Calculated properties

amorphous Si3N4 with areal densities of 4.3 × 10¹⁴ NH2/cm² and 4.3 × 10¹⁴ NH/cm², C atom (in a molecule with no bond to the surface; bonded to 3 H and Si; one of 6 alike) of intact adsorbed SiMe3(NHSiMe3), adsorbate coverage of 0.86 per nm² by HSE06 ΔSCF on r2SCAN+rVV10 geometries (remark: its lab check passed, but had no case like this; one small patch, and a learned potential made the glass; the surface is metastable, as it has a lower form) => E_B(C 1s) (adsorbate-free surface E_vac = 0, calibrated to one experimental line) 288.28 eV
hydroxylated β-Ga2O3(010), with 5.8 terminal OH and 5.8 bridging OH per nm², C atom (in CHO2; bonded to H and 2 O) of the adsorbed product of the step OH* + HCOOH → O2CH* + H2O, coverage 0.73 per nm² by HSE06 ΔSCF on r2SCAN+rVV10 geometries (remark: its lab check passed, but had no case like this; the product may have lower forms; less sure, as electrons probably drifted into a level that the hole pulls down) => E_B(C 1s) (adsorbate-free surface E_vac = 0, calibrated to one experimental line) 294.18 eV
Si(100)-(2×1), with one NH2 and one H on each dimer, and every NH2 on the same side of the row, C atom (bonded to 3 H and C; one of 3 alike) of intact adsorbed GaEt3, coverage 0.85 per nm² by HSE06 ΔSCF on r2SCAN+rVV10 geometries (remark: its lab check passed, but had no case like this) => E_B(C 1s) (adsorbate-free surface E_vac = 0, calibrated to one experimental line) 288.49 eV
adsorbate-free Cu(111), C atom (bonded to 3 H and N; one of 8 alike) of intact adsorbed Zr(NMe2)4, adsorbate coverage of 0.67 per nm² by RPBE ΔSCF on r2SCAN+rVV10 geometries (remark: its lab check passed, but had no case like this) => C 1s core-level binding energy (CLBE, Fermi-level reference, aligned to one measured peak) 285.55 eV
adsorbate-free Rh(111), C atom (in C4H10NSi; bonded to 3 H and C; one of 2 alike) of reacted SiH3(NEt2) (split into C4H10NSi (on Rh) and 3 × H (on Rh)), adsorbate coverage of 1.01 per nm² by RPBE ΔSCF on r2SCAN+rVV10 geometries (remark: its lab check passed, but had no case like this; other products may be lower; the hole is probably overscreened in this small cell; a charge-transfer final state, so the main line may lie higher) => C 1s core-level binding energy (CLBE, Fermi-level reference, aligned to one measured peak) 284.68 eV
hydroxylated α-cristobalite SiO2(101) (single silanols, 4.9 OH/nm²), C atom (in a molecule with no bond to the surface; bonded to 2 H, O and C; one of 3 alike) of intact adsorbed B(OEt)3, adsorbate coverage of 0.61 per nm² by HSE06 ΔSCF on r2SCAN+rVV10 geometries (remark: its lab check passed, but had no case like this) => E_B(C 1s) (adsorbate-free surface E_vac = 0, calibrated to one experimental line) 292.51 eV
Ru(0001), with a full layer of H in fcc hollows, C atom (in C12H31MoN4, which has no bond to the surface; bonded to N and 3 C; one of 2 alike) of reacted Mo(NtBu)2(NMe2)2 (turned into C12H31MoN4 (with H from the slab, with no bond to the surface)), coverage 0.63 per nm² by RPBE ΔSCF on r2SCAN+rVV10 geometries (remark: its lab check passed, but had no case like this; other products may be lower; the hole is probably overscreened in this small cell; a charge-transfer final state, so the main line may lie higher) => C 1s core-level binding energy (CLBE, Fermi-level reference, aligned to one measured peak) 286.74 eV
clean h-La2O3(0001) surface, C atom (bonded to H and 2 O, and to O of the surface) of intact adsorbed HCOOH, adsorbate coverage of 0.83 per nm² by HSE06 ΔSCF on r2SCAN+rVV10 geometries (remark: its lab check passed, but had no case like this; at best metastable, as a reacted form is lower; a bond of the surface opens; a little less sure, as it converged slowly) => E_B(C 1s) (adsorbate-free surface E_vac = 0, calibrated to one experimental line) 293.35 eV
adsorbate-free Pt(111), C atom (in C12H9Co2O6; bonded to 3 H and C; one of 3 alike) of reacted dicobalt hexacarbonyl tert-butylacetylene (split into C12H9Co2O6 (on Pt) and H (on Pt)), adsorbate coverage of 0.94 per nm² by PBEsol ΔSCF on r2SCAN+rVV10 geometries (remark: its lab check passed, but had no case like this; other products may be lower; a charge-transfer final state, so the main line may lie higher) => C 1s core-level binding energy (CLBE, Fermi-level reference, aligned to one measured peak) 283.68 eV
am-Al2O3 with a surface OH concentration of 7.2 per nm², C atom (bonded to 2 H, O and C; one of 3 alike) of intact adsorbed (3-aminopropyl)triethoxysilane, adsorbate coverage of 0.45 per nm² by r2SCAN ΔSCF on r2SCAN+rVV10 geometries (remark: its lab check passed, but had no case like this; one small patch, and a learned potential made the glass; the surface is metastable, as it has a lower form) => E_B(C 1s) (adsorbate-free surface E_vac = 0, calibrated to one experimental line) 291.79 eV
fluorinated wurtzite ZnO(10-10) with 11.9 F per nm², C atom (in C5H7O2; bonded to 3 H and C; one of 2 alike) of reacted acetylacetone (enol) (split into C5H7O2 (on Zn) and H (on O)), adsorbate coverage of 0.75 per nm² by r2SCAN ΔSCF on r2SCAN+rVV10 geometries (remark: its lab check passed, but had no case like this; the surface is metastable, as it has a lower form; other products may be lower) => E_B(C 1s) (adsorbate-free surface E_vac = 0, calibrated to one experimental line) 290.92 eV
bare Al(111), C atom (in C6H5CoO; bonded to H, 2 C and Co; one of 5 alike) of the adsorbed product of the step CoCp(CO)2 → Co(C5H5)(CO)* + CO*, coverage 0.91 per nm² by RPBE ΔSCF on r2SCAN+rVV10 geometries (remark: its lab check passed, but had no case like this; the product may have lower forms; a charge-transfer final state, so the main line may lie higher) => C 1s core-level binding energy (CLBE, Fermi-level reference, aligned to one measured peak) 284.92 eV
adsorbate-free Ta(110), C atom (in C8H13Pt; bonded to H and 2 C, and to 3 Ta of the surface) of reacted Pt(MeCp)Me3 (split into C8H13Pt (on Ta) and CH3 (on Ta)), adsorbate coverage of 0.81 per nm² by PBEsol ΔSCF on r2SCAN+rVV10 geometries (remark: its lab check passed, but had no case like this; other products may be lower) => C 1s core-level binding energy (CLBE, Fermi-level reference, aligned to one measured peak) 284.37 eV
hydroxylated (001) surface of anatase TiO2 with 4.7 terminal OH groups per nm², C atom (bonded to 3 H and Ga; one of 3 alike) of intact adsorbed GaMe3, adsorbate coverage of 0.78 per nm² by r2SCAN ΔSCF on r2SCAN+rVV10 geometries (remark: its lab check passed, but had no case like this; the real surface's full reconstruction is left out) => E_B(C 1s) (adsorbate-free surface E_vac = 0, calibrated to one experimental line) 288.52 eV
clean (010)-oriented NiSi surface (Pnma convention, b shorter than a and c), C atom (bonded to O and Ni, and to Ni of the surface; one of 2 alike) of intact adsorbed Ni(CO)4, adsorbate coverage of 0.89 per nm² by RPBE ΔSCF on r2SCAN+rVV10 geometries (remark: its lab check passed, but had no case like this; the thin slab distorts; the surface is metastable, as it has a lower form; partly dissociated, with a bond stretched by over 18%; at best metastable, as a reacted form is lower) => C 1s core-level binding energy (CLBE, Fermi-level reference, aligned to one measured peak) 285.91 eV
bare 4H-SiC(11-20), surface C atom (bonded to H and 3 Si; level with the adsorbate-free surface's top heavy atom) beside reacted EtSH (split into C2H5S (on Si) and H (on C)), adsorbate coverage of 0.93 per nm² by HSE06 ΔSCF on r2SCAN+rVV10 geometries (remark: its lab check passed, but had no case like this; other products may be lower) => E_B(C 1s) (adsorbate-free surface E_vac = 0, calibrated to one experimental line) 288.60 eV, C 1s BE shift from the substrate signal 0.70 eV